Calculated properties

- monoclinic AlNbO4 (C2/m): PET-OMAD-S (machine-learned potential) G_H 76.77 GPa, Hill Young's modulus E_H 201.5 GPa, Voigt-Reuss-Hill Poisson ratio ν_VRH 0.312, v_L (polycrystal) 8.064 km s⁻¹, polycrystalline transverse sound velocity 4.214 km s⁻¹, Debye temperature Θ_D from the average sound velocity 617.0 K
- Ti2Cu2Si2AsP (P4mm): LAK V/N 14 Å³/atom
- Sn5GeSi3C3 (Cm), -1% (010) biaxial strain: DFT-LDA V/N 19 Å³/atom
- Sc2HfPd (P4/mmm), on the lattice of Sc2HfCu: DFT (PBEsol) basal-plane ρ_e-ph at 300 K 33.49 uOhm cm, phonon-limited resistivity along the c axis at 300 K 50.39 uOhm cm, total EPC strength λ 0.678, electron mean free path at 300 K 3.200 nm
- LaPdAs (P63/mmc): HSE06 hybrid DFT calculated energy gap 0.0 eV
- Ni4GaAlSn2 (Pmmm): r2SCAN meta-GGA Debye temperature Θ_D from the average sound velocity 317.0 K
- MgAu2GeS4 (I-4): DFT (PBEsol) (remark: doubtful: the gap is so narrow that the bands may be inverted) CBM effective mass 0.07 mₑ
- NaAlS2 (R-3m): HSE06 hybrid DFT (remark: without LO-TO splitting) top zone-centre optical mode 447 1/cm
- CaTa2O6 (P4/mmm): DFT (PBEsol) G_H 96.00 GPa, Hill Young's modulus E_H 250.3 GPa, elastic tensor component C11 449.5 GPa, elastic tensor component C12 58.07 GPa, elastic tensor component C13 107.0 GPa
- Sn3WS6Se2 (P3m1): rVV10 mean density of states in a window of roughly ±0.4 eV centred on E_F 0.237 states/eV per atom, G_H 20.30 GPa, Hill Young's modulus E_H 51.73 GPa, elastic tensor component C11 116.4 GPa, elastic tensor component C12 35.14 GPa, elastic tensor component C13 14.54 GPa
- delafossite CuAlO2 (R-3m), +1% biaxial strain in the (10-10) plane: PBEsol+DMFT maximum dynamically screened moment of a d shell in the paramagnetic state 0.000 Bohr magnetons, maximum instantaneous local moment of a d shell 0.359 Bohr magnetons
- SnSi3 (Pmmn), -2.25% biaxial strain in the (010) plane: HSE06 hybrid DFT d_max from Sn to its first coordination shell 2.586 angstrom, strain along the (010) plane normal 1.300 %